Calculated properties

compound & symmetry & system & functional & remark & result \\
\hline
rhombohedral B$_{4}$CCl$_{6}$O & R3m & at 1 GPa & rVV10 & - & computed bandgap 3.9 eV \\
tetragonal NpOSe & P4/nmm & - & optB88-vdW+U & doubtful: the cells may be in different spin or electronic states, so their differences needn't come from the stated change & magnetic moment per atom 1.0 μ_B/atom \\
orthorhombic indium monoantimonide & Cmcm & - & TM & doubtful: it relaxed to a cell whose proportions differ from the given one's by over 8% & D(E) averaged from about 0.4 eV below to about 0.4 eV above E$_{F}$ 0.372 states/eV per atom \\
trigonal ordered TaW$_{4.5}$Mo$_{0.5}$ & P-3m1 & -0.8% biaxial strain in the (11-20) plane & DFT (PBEsol) & - & D(E) averaged from about 0.4 eV below to about 0.4 eV above E$_{F}$ 0.394 states/eV per atom; strain energy 3.402 meV per atom; mean in-plane normal stress in the tension-positive convention -4.246 GPa \\